First-principles data

Br2Cr2OS (Pmm2, orthorhombic) | rev-vdW-DF2 | formation energy per atom -1.1 eV/atom